According to DFT (PBEsol), O at the B position in B1 Co3 Fe1 Y1 (P6/mmm) (1/6 substitution) has a near-Fermi-level density of states (DOS, window half-width ≈ 0.4 eV) of 0.909 states/eV per atom, a spin polarization near EF of -28.97 %, a total spin magnetic moment of the cell of 25.27 μ_B and a maximum local spin moment of 2.591 μ_B.
According to rMS-RPBEl, As3 Ge1 V12 (Fm3̄) has a near-Fermi-level density of states (DOS, window half-width ≈ 0.4 eV) of 0.912 states/eV per atom.
At the optB88-vdW level, Ga at the Sn position in Au4 Ca3 Sn1 (R3̄m) (1/4 substitution) shows a near-Fermi-level density of states (DOS, window half-width ≈ 0.4 eV) of 0.404 states/eV per atom.
According to rev-vdW-DF2, Ni5 Sb2 (P1̄) has a near-Fermi-level density of states (DOS, window half-width ≈ 0.4 eV) of 0.757 states/eV per atom.
According to HSE12s, a neutral Se vacancy (next to 2 Mo and 1 Sn) in Mo1 Se4 Sn1 (Cm) (36 atoms per supercell) has a near-Fermi-level density of states (DOS, window half-width ≈ 0.4 eV) of 0.294 states/eV per atom.
According to r2SCAN meta-GGA, TaWMoN3 (P3) has a near-Fermi-level density of states (DOS, window half-width ≈ 0.4 eV) of 0.578 states/eV per atom.
According to r2SCAN meta-GGA, Hf10MoGe5 (Pm) (middle pair) has a near-Fermi-level density of states (DOS, window half-width ≈ 0.4 eV) of 0.614 states/eV per atom.
According to r2SCAN meta-GGA, a neutral Rh-on-Nb antisite in Nb6MnRh (Pm-3) (32-atom cell) (remark: doubtful: the cells may be in different spin or electronic states, so their differences needn't come from the stated change) has a near-Fermi-level density of states (DOS, window half-width ≈ 0.4 eV) of 0.934 states/eV per atom, a spin polarization near EF of -11.52 %, a total spin magnetic moment of the cell of 8.755 μ_B and a maximum local spin moment of 3.419 μ_B.
According to r2SCAN meta-GGA, C substituting for B in BaIr2BP (I4mm) (1 in 5) has a near-Fermi-level density of states (DOS, window half-width ≈ 0.4 eV) of 0.241 states/eV per atom.
At the r²SCAN+SOC level, Sc substituting for Sb in rhombohedral Sb (R-3m) (1.85% Sc) (remark: doubtful: the k-mesh, or the interpolation on it, may be too coarse) shows a near-Fermi-level density of states (DOS, window half-width ≈ 0.4 eV) of 0.170 states/eV per atom.
According to DFT (PBEsol), Ga2 Mg6 Sr1 (P4/mmm) has a near-Fermi-level density of states (DOS, window half-width ≈ 0.4 eV) of 0.399 states/eV per atom.
According to WC, substitutional Rh in gold (Fm3̄m) (1/27 substitution) (remark: doubtful) has a near-Fermi-level density of states (DOS, window half-width ≈ 0.4 eV) of 0.314 states/eV per atom.
At the r²SCAN-L level, a neutral Nb vacancy (site 2 of 3) in Ta2Nb3C2N3 (P3m1) (40-atom cell) shows a near-Fermi-level density of states (DOS, window half-width ≈ 0.4 eV) of 0.413 states/eV per atom.
At the DFT-LDA level, Fe substituting for Ti in CaTi2O4 (Cmcm) (1 in 12) shows a near-Fermi-level density of states (DOS, window half-width ≈ 0.4 eV) of 0.412 states/eV per atom, a spin polarization near EF of -11.46 %, a total spin magnetic moment of the cell of 2.697 μ_B and a maximum local spin moment of 3.179 μ_B.
At the DFT-LDA level, Ag5 Al10 Cd1 (Cm) (dopants far apart) shows a near-Fermi-level density of states (DOS, window half-width ≈ 0.4 eV) of 0.341 states/eV per atom.
According to N12, Pb at the Bi position (next to 1 Bi, 6 Ca and 1 Zn) in Bi3 Ca2 Zn2 (P1̄) (1/12 substitution) has a near-Fermi-level density of states (DOS, window half-width ≈ 0.4 eV) of 0.203 states/eV per atom.